According to DFT-r2SCAN, a (001)-oriented surface of La4Mg (space group I4/mmm, #139) has an adsorption energy E_ads of H at the r2SCAN level of -0.77 eV, an adsorption energy E_ads of Cl at the r2SCAN level of -3.12 eV and an E_ads(H) − E_ads(Cl) (r2SCAN) of 2.35 eV.